DFT results

tetragonal Y2O3 (yttria) (No. 114), (001) surface plane, 11.7 Å thick; optB88-vdW; CBM depth below vacuum: 1.44 eV; vs lab value: Y2O3 (Ia-3): electron affinity 1.84 eV
Ga2NP (R3m), (11-20) surface, 5.3 Å film; PBEsol; CBM depth below vacuum: 4.53 eV